Computed values

crystal	symmetry	case	functional	remark	result
zincite (OZn)	-	Pd on the Zn site (Pd_{Zn}), defect charge +1, spin moment 3 μB, concentration 1·10²⁰ cm⁻³, neglecting scattering by free electrons and holes	PBEsol (partly with r2SCAN force constants) + T-matrix and Boltzmann transport	the same calculation in r2SCAN missed its lab check on dopants that give free carriers; the defect's scattering is probably a little low; leaves out scattering by the defect's spin or reorientation; the longest shear waves are probably too slow	mode-averaged phonon-defect scattering rate at 0.5 THz with only the interatomic force constants (IFCs) perturbed 0.032 ns⁻¹; mode-averaged phonon-defect scattering rate at 1 THz with only the interatomic force constants (IFCs) perturbed 0.51 ns⁻¹
monoclinic HfO2	P2_1/c, No. 14	N on the O site (N_{O}), threefold O site, charge +4, 1 unpaired electron, N relaxed off the site like an interstitial beside a vacancy, no free-carrier scattering, 1×10²⁰ cm⁻³	r2SCAN + T-matrix and Boltzmann transport	this method missed its lab check on dopants that give free carriers; the defect's scattering is probably a little low; leaves out scattering by the defect's spin or reorientation; the host's anharmonic force constants fit less well than usual	mode-averaged phonon-defect scattering rate at 1.5 THz with only the interatomic force constants (IFCs) perturbed 10 ns⁻¹; mode-averaged phonon-defect scattering rate at 2 THz with only the interatomic force constants (IFCs) perturbed 34 ns⁻¹; mode-averaged phonon-defect scattering rate at 3 THz with only the interatomic force constants (IFCs) perturbed 98 ns⁻¹; mode-averaged phonon-defect scattering rate at 4 THz with only the interatomic force constants (IFCs) perturbed 130 ns⁻¹; mode-averaged phonon-defect scattering rate at 6 THz with only the interatomic force constants (IFCs) perturbed 170 ns⁻¹; mode-averaged phonon-defect scattering rate at 8 THz with only the interatomic force constants (IFCs) perturbed 180 ns⁻¹
bixbyite In2O3	Ia-3, No. 206	Ca on the In site (Ca_{In}), In site with C2 symmetry, charge state +1, free-carrier scattering neglected, defect concentration 1 × 10²⁰ cm⁻³	r2SCAN + T-matrix and Boltzmann transport	this method missed its lab check on dopants that give free carriers; the defect's scattering is probably a little low	mode-averaged phonon-defect scattering rate at 0.5 THz with only the interatomic force constants (IFCs) perturbed 0.099 ns⁻¹; mode-averaged phonon-defect scattering rate at 1 THz with only the interatomic force constants (IFCs) perturbed 1.6 ns⁻¹; mode-averaged phonon-defect scattering rate at 1.5 THz with only the interatomic force constants (IFCs) perturbed 10 ns⁻¹; mode-averaged phonon-defect scattering rate at 2 THz with only the interatomic force constants (IFCs) perturbed 41 ns⁻¹; mode-averaged phonon-defect scattering rate at 3 THz with only the interatomic force constants (IFCs) perturbed 73 ns⁻¹; mode-averaged phonon-defect scattering rate at 4 THz with only the interatomic force constants (IFCs) perturbed 75 ns⁻¹
GaInO4Zn	R3m, No. 160	Li on the Ga site (Li_{Ga}), ordered approximant, net defect charge -2 e, 1×10²⁶ defects/m³, e-ph scattering omitted	HSE06 (partly with r2SCAN force constants) + T-matrix and Boltzmann transport	the same calculation in r2SCAN missed its lab check on dopants that give free carriers; the defect's scattering is probably a little low; the real, disordered material conducts heat much less well	mode-averaged phonon-defect scattering rate at 0.5 THz with only the interatomic force constants (IFCs) perturbed 0.038 ns⁻¹; mode-averaged phonon-defect scattering rate at 1 THz with only the interatomic force constants (IFCs) perturbed 0.69 ns⁻¹